{"compound": "clean copper (111) surface", "system": "inhibitor layer of CF3COOH (bound by CF3COOH → C2O2F3* + ½ H2), in-plane cell area 1.48 nm², areal density of 0.7 molecules/nm²", "method": "r²SCAN+rVV10", "mean surface-adsorbate O-Cu bond length [Å]": 1.99, "mean Bader (QTAIM) charge of a molecule's largest adsorbed fragment [e]": -0.71, "difference in cell dipole moment, inhibited minus uninhibited surface (positive if its positive end points outward) [e Å]": -0.29}